aqueous conversion of [Sc(HSO4)(H2O)6]²⁺ (capped octahedral, singlet, ligand bound by 1 sulfuryl O, protonated at sulfuryl O) to [Sc(HSO4)(H2O)5]²⁺ (pentagonal bipyramidal, singlet, ligand bound by 2 sulfuryl O, protonated at sulfuryl O), balanced by liquid water; ligand, in any protonation state: sulfate / r2SCAN-D4/SMD//B3LYP-D4 with no outer waters (remark: not checked against measurements) / standard Gibbs energy change at 25 °C: 5.8 kJ/mol
the aqueous conversion of [Ge(C2H3NO2)(OH)3]⁻ (trigonal bipyramidal, singlet, ligand bound by 1 O on N and 1 carbonyl O) to [Ge(C2H4NO2)(OH)4]⁻ (trigonal bipyramidal, singlet, ligand bound by 1 O on N, protonated at amide N), balanced by liquid water; ligand, in any protonation state: acetohydroxamate / ωB97M-V/SMD//B3LYP-D4 with 12 explicit outer waters and a learned potential's vibrations (remark: not checked against measurements; unsure by about 10 kJ/mol) / standard Gibbs energy change at 25 °C: 11.0 kJ/mol
the aqueous conversion of [Ce(C2H4O7P2)(H2O)4]⁻ (capped trigonal prismatic, doublet, ligand bound by 3 phosphoryl O, protonated at alcohol O) to [Ce(C2H5O7P2)(OH)(H2O)4]⁻ (capped trigonal prismatic, doublet, ligand bound by 2 phosphoryl O, protonated at alcohol O and phosphoryl O), balanced by liquid water; ligand, in any protonation state: 1-hydroxyethane-1,1-diphosphonate / ωB97M-V/SMD//B3LYP-D4 with 12 explicit outer waters and a learned potential's vibrations (remark: not checked against measurements; unsure by about 10 kJ/mol) / standard Gibbs energy change at 25 °C: 19.0 kJ/mol
aqueous conversion of [Mn(C6H6O7)(H2O)3] (octahedral, sextet, ligand bound by 1 alcohol OH and 2 carboxyl O, protonated at carboxyl O and coordinated alcohol O) to [Mn(C6H6O7)(H2O)5] (octahedral, sextet, ligand bound by 1 carboxyl O, protonated at alcohol O and carboxyl O), balanced by liquid water; ligand, in any protonation state: citrate / LC-ωPBE-D3(BJ)/SMD//B3LYP-D4 with no outer waters (remark: not checked against measurements) / standard Gibbs energy change at 25 °C: 24.4 kJ/mol
octahedral-to-trigonal-bipyramidal coordination change from singlet [InBr2(H2O)4]⁺ to singlet [InBr2(H2O)3]⁺ in water, H₂O(l) used to balance the equation / LC-ωPBE-D3(BJ)/SMD//B3LYP-D4 with no outer waters (remark: not checked against measurements) / standard Gibbs energy change at 25 °C: 14.2 kJ/mol
aqueous conversion of [Mn(C10H12N2O8)(H2O)]²⁻ (pentagonal bipyramidal, sextet, ligand bound by 2 amine N and 4 carboxyl O) to [Mn(C10H12N2O8)(H2O)2]²⁻ (capped octahedral, sextet, ligand bound by 2 amine N and 3 carboxyl O), balanced by liquid water; ligand, in any protonation state: ethylenediaminetetraacetate / LC-ωPBE-D3(BJ)/SMD//B3LYP-D4 with no outer waters (remark: not checked against measurements) / standard Gibbs energy change at 25 °C: 29.6 kJ/mol
the aqueous conversion of [Cu(NO3)(OH)(H2O)4] (octahedral, doublet, ligand bound by 1 O) to [Cu(NO3)(OH)(H2O)2] (square planar, doublet, ligand bound by 1 O), balanced by liquid water; ligand, in any protonation state: nitrate / PBE0-D3(BJ)/SMD//B3LYP-D4 with no outer waters (remark: not checked against measurements) / standard Gibbs energy change at 25 °C: -9.8 kJ/mol
aqueous conversion of [TiO(C5H7O2)2(H2O)] (distorted octahedral, singlet, ligand bound by 4 carbonyl O) to [TiO(C5H7O2)2] (square pyramidal, singlet, ligand bound by 4 carbonyl O), balanced by liquid water; ligand, in any protonation state: acetylacetonate / ωB97M-V/SMD//B3LYP-D4 with no outer waters (remark: not checked against measurements) / standard Gibbs energy change at 25 °C: -3.0 kJ/mol
aqueous conversion of [Ru(C10H13N2O8)(H2O)] (octahedral, doublet, ligand bound by 2 amine N and 3 carboxyl O, protonated at carboxyl O) to [Ru(C10H13N2O8)] (octahedral, doublet, ligand bound by 2 amine N and 4 carboxyl O, protonated at carboxyl O), balanced by liquid water; ligand, in any protonation state: ethylenediaminetetraacetate / LC-ωPBE-D3(BJ)/SMD//B3LYP-D4 with no outer waters (remark: not checked against measurements) / standard Gibbs energy change at 25 °C: 9.5 kJ/mol
aqueous conversion of [Bi(C2H6NO)(C2H8NO)(H2O)4]³⁺ (distorted pentagonal bipyramidal, singlet, ligand bound by 1 alcohol O, 1 alcohol OH and 1 amine N, protonated at amine N and coordinated alcohol O) to [Bi(C2H7NO)(C2H8NO)(OH)(H2O)4]³⁺ (pentagonal bipyramidal, singlet, ligand bound by 1 alcohol O and 1 alcohol OH, protonated at amine N ×2 and coordinated alcohol O), balanced by liquid water; ligand, in any protonation state: ethanolamine / r2SCAN-D4/SMD//B3LYP-D4 with no outer waters (remark: not checked against measurements) / standard Gibbs energy change at 25 °C: 13.6 kJ/mol
the aqueous conversion of [Fe(C2H4NO2)3] (distorted octahedral, sextet, ligand bound by 3 amine N and 3 carboxyl O) to [Fe(C2H4NO2)2(C2H5NO2)(OH)] (octahedral, sextet, ligand bound by 2 amine N and 3 carboxyl O, protonated at amine N), balanced by liquid water; ligand, in any protonation state: glycinate / r2SCAN-D4/SMD//B3LYP-D4 with no outer waters (remark: not checked against measurements) / standard Gibbs energy change at 25 °C: 14.0 kJ/mol
the aqueous conversion of [Y(H3SiO4)(OH)(H2O)6]⁺ (square antiprismatic, singlet, ligand bound by 1 O, protonated at O ×3) to [Y(H3SiO4)(OH)(H2O)4]⁺ (octahedral, singlet, ligand bound by 1 O, protonated at O ×3), balanced by liquid water; ligand, in any protonation state: silicate / r2SCAN-D4/SMD//B3LYP-D4 with no outer waters (remark: not checked against measurements) / standard Gibbs energy change at 25 °C: 18.7 kJ/mol